Simulation summary

| compound | space group | method | remark | enthalpy of formation [eV atom⁻¹] |
|---|---|---|---|---|
| tetragonal TiPd$_{2}$Zn | I4/mmm | DFT-HSE06 | doubtful: it includes the strain energy of another functional's geometry | -0.74 |